According to r²SCAN, a (20-23)-oriented surface of hexagonal Sc2InN [#194] has a surface energy of 1.41 J/m². According to r2SCAN+rVV10, tetragonal LiSc3Pt4 [#123] has a density of 11.70 g/cc, an E_compound − E_competing phases of 3 meV per atom, an energy of cohesion of 6.01 eV per atom and a DOS at E_F of 0.30 per eV per atom. According to r²SCAN, tetragonal Ga2BiP [#122] has a theoretical minimum direct energy gap of 0.14 eV. At the HSE level, orthorhombic LaAsTe [#62] shows a theoretical minimum direct energy gap of 0.48 eV. According to r2SCAN+rVV10, Ti10Ga3Sb3 [P-62m] has a formation enthalpy of -0.56 eV per atom. At the r2SCAN+rVV10 level, a (210)-oriented surface of tetragonal YZrRu2 [#123] shows a surface energy of 2.42 J/m². At the r2SCAN+rVV10 level, Ge2Sb2S5 [P-3m1] shows a bulk modulus B of 44 GPa. At the r²SCAN level, orthorhombic Dy2Ga2Al [#71] shows a density of 7.57 g/cc, an E_compound − E_competing phases of 53 meV per atom and a DOS at E_F of 0.64 per eV per atom. At the r²SCAN level, monoclinic K2AuHg [#11] shows a bulk modulus B of 16 GPa. According to the study of a defect (r2SCAN, against HSE06's band edges), the aluminum interstitial (Al_i) in delta′-SrSiO3 has a defect formation energy (DFE) with E_F at the center of the band gap, under defect-favoring growth conditions of 3.02 eV and a formation energy of the interstitial with the Fermi level at midgap, referenced to the pure element of 1.61 eV. At the r²SCAN level, tetragonal CuAl5 [#123] shows an rms Fermi velocity of 12.45 10⁵ m/s, an a-axis plasma energy ħω_p of 10.15 eV, a plasma frequency ω_p along b of 10.15 eV and a c-axis plasma energy ħω_p of 8.82 eV. At the r2SCAN+rVV10 level, trigonal NaCuMgTe2 [#156] shows a formation energy E_f of the most favorable swap defect between two different elements of 0.08 eV.